{"compound": "HfZrO4", "space_group": "Pc", "system": "C on O's site next to La on Hf's site, polar orthorhombic phase, Hf and Zr in alternate (001) planes, charge 0, spin 1/2, on the O site with 2 Hf and 2 Zr at a mean 2.19 Å, about C1 symmetry, nucleus: Zr with 7 O at 2.00 to 2.58 Å and 1 C at 2.15 Å, 2.15 Å from the atom with the most spin", "method": "HSE", "remark": "this charge is never the stable one; the isotropic part is numerically unsure by about 3 MHz; the isotropic part lacks core polarization", "⁹¹Zr principal hyperfine coupling constant of smallest magnitude [MHz]": 6.79, "zirconium-91 principal hyperfine coupling (intermediate in magnitude) [MHz]": 10.0, "A(⁹¹Zr) principal value (largest in magnitude) [MHz]": 11.4}
{"compound": "monoclinic ZrO₂", "system": "iridium dopant on a zirconium site, charge 0, spin 1/2, about C1 symmetry, nucleus: Zr with 7 O at 2.05 to 2.26 Å, 3.2 Å from the atom with the most spin", "method": "HSE", "remark": "hardly checked against measurements for such a metal; the isotropic part is numerically unsure by about 3 MHz; the isotropic part lacks core polarization", "⁹¹Zr principal hyperfine coupling constant of smallest magnitude [MHz]": -14.1, "zirconium-91 principal hyperfine coupling (intermediate in magnitude) [MHz]": -15.0, "A(⁹¹Zr) principal value (largest in magnitude) [MHz]": -18.8}